Calculated properties

amorphous indium gallium zinc oxide with an atomic ratio of In:Ga:Zn = 1:1:2, In atom (with a share of the trapped electrons; neighbours O at 2.14, 2.20, 2.31 and 2.34 Å; nearest metal Zn at 2.75 Å; 1.69 Å from the defect) at an O vacancy holding one H (charge -1; as H on metal; the missing O was bonded to 2 In and 2 Zn; nearest metals In at 1.7 Å, Zn at 1.9 Å, Zn at 2.0 Å, Zn at 2.6 Å and Zn at 3.3 Å) by HSE06 ΔSCF on r2SCAN geometries (remark: not checked against measurements; a learned potential made the glass; it may ionize in a larger cell; metals trap two of the electrons, and in HSE06 such forms are almost never as stable as charge +1; includes a lasting rearrangement of the glass; without the cell's charged background, about 0.2 eV higher per unit of positive charge) → In 3d binding energy relative to the average for indium in the defect-free film -0.27 eV
Al at the Σ13 (510)[001] symmetric tilt grain boundary in bcc Mo, one solute atom per 0.76 nm² by RPBE (remark: the same calculation in r2SCAN missed its lab check) → energy change on moving the solute from a substitutional site in bulk Mo to the most stable segregation site -0.27 eV
gas-phase reaction TaEt5 → TaHEt4 + C2H4 by transition-state theory on r2SCAN-D4//ωB97M-V (remark: not checked against measurements; the saddle lies below the separated products) → log10 k∞ (s⁻¹) at 200 °C 1.6, log10 k∞ (s⁻¹) at 300 °C 3.6, log10 k∞ (s⁻¹) at 400 °C 5.0
an adlayer of Cp on Si-terminated tetragonal MoSi2(112), 1.65 nm² cell by rev-vdW-DF2 → surface work function at 2.4 adsorbates/nm² 4.28 eV, layer-averaged Bader charge of the adsorbates at a surface density of 2.4 nm⁻² -1.11 e, surface work function at 3.0 adsorbates/nm² 4.54 eV, layer-averaged Bader charge of the adsorbates at a surface density of 3.0 nm⁻² -0.60 e, surface work function at 3.6 adsorbates/nm² 4.54 eV, layer-averaged Bader charge of the adsorbates at a surface density of 3.6 nm⁻² -0.60 e
gaseous SnBrI3⁺, doublet, cation of: bromotriiodotin by ωB97X-D3(BJ) → minimum stockholder (Hirshfeld) spin population at an individual I atom -0.01, maximum Hirshfeld spin population ρ_s(I) 0.50
isolated slab with 5 metal-atom layers built from bulk P42/nmc Hf0.5Zr0.5O2 in the (101) orientation, clean (1×2) surface unit cell, Hf planes alternating with Zr planes, indexed to a 3.6 × 3.6 × 5.2 Å bulk cell by one-shot HSE06 on r2SCAN+rVV10 orbitals and geometries (remark: this method missed its lab check; the k-mesh can miss a band edge) → IP (bulk VBM, higher-vacuum-level side) 8.30 eV, ionisation potential from the bulk valence band maximum at the lower-vacuum-level face 8.27 eV
RuO4 adsorption on clean Ia-3 Y2O3(111), molecularly adsorbed at 0.52 per nm² by r2SCAN+rVV10 (remark: the gap nearly closes, so it's sensitive to the cell and method) → net Bader charge of the adsorbate -0.76 e, vacuum energy level shift on adsorption 0.43 eV, modulus of the adsorbate's Hirshfeld-projected spin magnetic moment 0.74 μB
the gas-phase dissociative electron attachment e⁻ + ZnHMe → ZnH⁻ + CH3 by PBE0-D3(BJ)//ωB97X-D3(BJ) (remark: not checked against measurements) → thermodynamic threshold (T = 0 K) 2.25 eV
Rh_6 on α-cristobalite SiO2(101) with 4.9 F/nm², most stable configuration found, no reaction with the surface by GGA-PBEsol (remark: the same calculation in r2SCAN+rVV10 missed its lab check; an atom lies within the surface) → −E_form per atom of the adsorbed cluster, relative to isolated adatoms (positive = stable) 2.37 eV
aqueous [Cu(C4H5O6)(H2O)5]⁺, octahedral, doublet, ligand bound by 1 carboxyl O, protonated at alcohol O ×2 and carboxyl O; ligand, in any protonation state: L-tartrate by ωB97M-V/SMD//B3LYP-D4 with no outer waters → E(HOMO) -10.266 eV, lowest unoccupied MO energy (orbital may be spatially diffuse) -0.842 eV, implicit solvation energy -372.7 kJ mol⁻¹, dipole moment about the center of mass 16.60 D
a (111) superlattice of perovskite SrTiO3 and BaTiO3, 1 and 1 cation planes in turn, stress-free, space group R3m, pseudocubic axes a ≤ b ≤ c, single domain at 0 K and fixed strain by r2SCAN+rVV10 with PBEsol's Born charges and ε∞ (remark: this method missed its lab check; the cell is polar, so this may be a frozen ferroelectric's response; omits the quantum motion that keeps real SrTiO3 non-polar) → dielectric constant perpendicular to the layers from a finite difference between ±1 MV/cm 65.5, polarization induced by 1 MV/cm (normal to the layers, in the stiffer sense) 4.59 μC/cm², energy density stored at 1 MV/cm (normal to the layers, in the stiffer sense) 2.19 J/cm³, polarization induced by 1 MV/cm (normal to the layers, in the softer sense) 6.84 μC/cm², energy density stored at 1 MV/cm (normal to the layers, in the softer sense) 3.76 J/cm³
indium zinc oxide (amorphous, 1 In per 1 Zn), O atom (neighbours Zn at 2.00 Å (which has 4 O), Zn at 2.02 Å (4 O), Zn at 2.09 Å (4 O), In at 2.20 Å (6 O); 3.44 Å from the defect) at an O vacancy (charge 0; the missing O was bonded to 1 In and 3 Zn; nearest metals In at 1.7 Å, Zn at 1.7 Å, Zn at 1.7 Å, Zn at 2.6 Å and Zn at 3.3 Å) by r2SCAN ΔSCF (remark: not checked against measurements; a learned potential made the glass) → O 1s binding energy relative to the average for oxygen in the defect-free film 0.16 eV
layered hexagonal GaN alloyed with Mg and Nb (4.17% and 2.08% of the cation sublattice, respectively), flat layers imposed, cell and ions relaxed to zero stress, single Ga45Mg2NbN48 SQS cell by r2SCAN+rVV10 (remark: not checked against measurements) → unit-cell dimension a 3.316 Å, lattice parameter c 4.689 Å
reaction Ni(CO)2(NH3)(g) + e⁻ → Ni(CO)2⁺(g) + NH3(g) + 2e⁻ by ωB97M-V//ωB97X-D3(BJ) (remark: not checked against measurements; unsure, as CCSD(T) disagrees; the double hybrid and the other functionals disagree) → thermodynamic threshold (T = 0 K) 8.10 eV
gas-phase DEA process e⁻ + Ge(CF3) → Ge + CF3⁻ by CCSD(T)//ωB97X-D3(BJ) (remark: not checked against measurements; an atom's spin-orbit lowering may be too small) → thermodynamic threshold (T = 0 K) 0.79 eV
wurtzite AlN [P63mc], Sn on Al's site, in its lowest form at each charge by HSE (remark: not checked against measurements) → ΔE^f (q = +1, E_F = E_v, hydrostatic, ΔV/V_0 = -1.5%) 154 meV, ΔE^f (q = +1, E_F = E_v, hydrostatic, ΔV/V_0 = +1.5%) -147 meV, formation energy at -2% (001) biaxial strain relative to the unstrained crystal, charge state +1, Fermi level at the valence band maximum 114 meV, formation energy at +2% (001) biaxial strain relative to the unstrained crystal, charge state +1, Fermi level at the valence band maximum -90 meV, strain-induced shift in formation energy for charge state q = +1 with E_F at the valence band maximum, uniaxial stress along [100], ε = -1% 14 meV, strain-induced shift in formation energy for charge state q = +1 with E_F at the valence band maximum, uniaxial stress along [100], ε = +1% -16 meV
amorphous indium gallium zinc oxide with an atomic ratio of In:Ga:Zn = 2:1:1, O atom (bonded to 2 In and 2 Zn; 2.48 Å from the defect) at interstitial H (charge -1; as H on metal; nearest metals Zn at 1.7 Å, In at 1.9 Å, In at 2.6 Å, Zn at 2.7 Å and In at 3.0 Å) by HSE06 on r2SCAN geometries (remark: such values missed their lab check; a learned potential made the glass; usually not the lowest form at this charge) → ¹⁷O quadrupolar coupling constant C_Q 2.55 MHz
wurtzite AlN with Hf replacing Al at the 180° domain wall on (10-10), zigzag-type IDB*, defect charge state +1, defect coverage of one per 93 Å² of wall, planar wall displacement by LDA on r2SCAN+rVV10 geometries (remark: not checked against measurements; uncorrected for its images' field, which can attract the wall) → E_b (wall step through the defect, easier direction) 2.717 eV, harder-direction activation barrier for a domain-wall step across the defect 2.743 eV, largest overall uphill energy for the domain wall to get past the defect, easier of the two directions 3.040 eV, overall energy barrier for the domain wall to pass the defect, harder direction 3.063 eV
the aqueous cleavage of the Si-P bond of SiH2(OH)-PH2 (a cluster model of phosphorus-doped silicon) by water, 3 further explicit waters, in pure water, an alternative to the lowest path found, direct path with no adduct by DLPNO-CCSD(T)/CBS//B3LYP-D4 plus ωB97M-V/SMD solvation (remark: this method missed its lab check; rough, as a constrained structure stands in for a saddle) → Gibbs free energy of activation ΔG‡ at 25 °C for the greatest climb from the reactants or any previously reached minimum 119.9 kJ mol⁻¹
Cu [Fm-3m, #225], interstitial F atom by r2SCAN + defect scattering theory (remark: another form has nearly the same energy) → dilute-limit defect resistivity per at.% 4.21 μΩ cm per at.%
MgF2(110) facet, reaction Mg* + 2 F* + 2 HNMe2(g) → Mg vacancy + Mg(NMe2)2(g) + 2 HF(g) at a top Mg atom (originally bonded to 5 F), 1.58 nm² surface cell by r2SCAN+rVV10 (remark: this method missed its lab check on which materials etch) → overall ΔE per removed atom 9.12 eV
amorphous In-Ga-Zn oxide (In:Ga:Zn = 2:1:3), Ga atom (bonded to 5 O; 3.49 Å from the defect) at interstitial H (charge -1; as H on metal; nearest metals Zn at 1.6 Å, Zn at 1.7 Å, In at 2.9 Å, In at 3.1 Å and Zn at 3.3 Å) by HSE06 on r2SCAN geometries (remark: such values missed their lab check; a learned potential made the glass; usually not the lowest form at this charge) → ⁷¹Ga quadrupolar coupling constant C_Q 15.0 MHz
gallium zinc oxide (amorphous, 1 Ga per 5 Zn), O atom (bonded to 1 Ga and 3 Zn; 3.14 Å from the defect) at an O vacancy (charge +2; the missing O was bonded to 4 Zn; nearest metals Zn at 2.1 Å, Zn at 2.3 Å, Zn at 2.3 Å, Zn at 2.4 Å and Zn at 2.9 Å) by r²SCAN (remark: such values missed their lab check; a learned potential made the glass) → ¹⁷O quadrupolar coupling constant C_Q -2.10 MHz, η (EFG) 0.53
bond scission in SiH2I2* yielding SiHI2* + H* on Si-terminated HfSi(210) (axes chosen so that b < c < a) by rev-vdW-DF2 (remark: this method missed its lab check; it probably has a faster way to split) → barrier height from the adsorbed reactant to the transition state 0.19 eV, apparent activation barrier, referenced to the gas-phase reactant -1.89 eV
2H-WSe2, interstitial Ni atom by r2SCAN+rVV10 with HSE06 band edges (remark: a lower state may be missing; less sure for a partly filled d or f shell) → (0/1+) CTL above the VBM 0.17 eV, (0/1+) CTL below the CBM 1.33 eV
wurtzite GaN with Mg on 4.17% of the cation sites and Ge on 4.17% of the cation sites, stress-free, one quasi-random Ga44Mg2Ge2N48 cell, single domain by HSE (remark: not checked against measurements) → C11 360 GPa, C12 131 GPa, C13 96 GPa, C33 390 GPa, C44 98 GPa
amorphous InGaZnO4 with 6.9 OH per nm², reaction O-H* + O-AlMeCl* → (O)2AlCl* + CH4 (later ligand exchange; following O-H* + AlMe2Cl → O-AlMeCl* + CH4; the grafted Al is bonded to one O and one OH of the surface), 1.16 nm² cell by HSE06-D3(BJ)//r2SCAN+rVV10 (remark: r2SCAN+rVV10 missed its lab check on barriers; one patch of a glass that a learned potential made) → E_act 1.33 eV, reverse barrier from the adsorbed products 0.92 eV
TaNiGe [Pnma, #62], geometry optimized at the r²SCAN level, axis convention b < a < c by r2SCAN + Boltzmann transport with a constant mean free path (remark: this method missed its lab check; a component's sign depends on the scattering that is assumed) → ordinary low-field Hall coefficient R_H for B ∥ a at 295 K (negative for electrons) 3.92 ×10⁻¹⁰ m³/C, 295 K ordinary Hall coeff. (low field, B along b, − for electrons, + for holes) 2.86 ×10⁻¹⁰ m³/C, low-field ordinary Hall coefficient R_H at 295 K for B ∥ c 0.621 ×10⁻¹⁰ m³/C, ordinary R_H at 295 K (low-field limit, directional average, negative if electron-like) 2.47 ×10⁻¹⁰ m³/C
InF2···HF product complex formed by gas-phase abstraction from InF3 by atomic hydrogen, S = 1/2 by ωB97M-V//ωB97X-D3(BJ) (remark: not checked against measurements) → ΔH_298 with respect to the isolated reactants -188.4 kJ mol⁻¹
bare TiN(100) slab, reaction MoO2Br2 → MoO2Br2* (between the inhibitors) at a full inhibitor layer of aniline (bound by aniline → C6H6N* + ½ H2; 4.5 per nm²), 1.78 nm² supercell by r2SCAN+rVV10 (remark: not checked against measurements) → final-state energy with products adsorbed, relative to reactants at infinite separation -2.66 eV
alpha-AlF3 [R-3c], interstitial Ni by r2SCAN with HSE06 band edges (remark: a lower state may be missing; an unsure finite-size correction) → zero-phonon energy for electron capture at a centre of charge +2 5.52 eV, d_FC (electron capture, initial charge state +2) 2.07 eV, mean phonon energy ħω for electron capture at q = +2 61 meV, lower bound to the Huang-Rhys S factor for electron capture at a centre in charge state +2 33.9, classical CC-diagram barrier to nonradiative electron trapping by a defect of charge +2 1.44 eV, PL FWHM (300 K, electron capture, initial charge +2) 0.92 eV
gaseous AlI2⁺, singlet, cation of: aluminium diiodide by ωB97X-D3(BJ) → Hirshfeld charge on Al 0.67 e, charge on each iodine atom by Hirshfeld partitioning 0.17 e